Simulation summary

At the HSE level, La3Ag2NiGa2Sn in Amm2 (remark: doubtful) shows a mixing enthalpy with respect to P-62m La3Ag2NiSn3 and P-62m La3Ag2NiGa3 of -3.400 meV atom⁻¹.